Formula; Symmetry; Case; Method; Nearest-neighbour Y–Te distance, charge state 0 [angstrom]; Y off-site displacement, q = 0 [angstrom]
BiSbTe3; P2/m; Y_Bi defect, ordered alloy; HSE; 3.07; 0.15